{"formula": "IrCo2Al3", "sg": "P4/mmm", "xc": "LDA", "net magnetic moment [μB/atom]": 0.00}
{"formula": "Ba2ZrFeO6", "sg": "Fm-3m", "xc": "BEEF-vdW", "lowest optical phonon at the zone centre (negative if imaginary) [cm⁻¹]": 118.6}
{"formula": "PdGaIn4", "sg": "P4/mmm", "xc": "HSE06", "remark": "doubtful: it includes the strain energy of another functional's geometry", "formation energy [eV/atom]": -0.27}
{"formula": "Pb2AlNbO6", "sg": "I4/m", "xc": "r²SCAN", "formation energy [eV/atom]": -2.41}
{"formula": "BaSr4Mg", "sg": "P4/mmm", "xc": "MACE-MPA-0 (machine-learned potential)", "volume [Å³/atom]": 50.0}
{"formula": "CaIn2Se4", "sg": "Fd-3m", "xc": "r²SCAN+D3(BJ)-ATM", "formation energy [eV/atom]": -1.07}
{"formula": "Ga3Al2P5", "sg": "I-4m2", "xc": "HSE06", "calculated band gap [eV]": 2.30}
{"formula": "K2TlVSe4", "sg": "I-42m", "case": "uniaxial strain ε = -1% along [001]", "xc": "PBEsol", "volume [Å³/atom]": 29.0}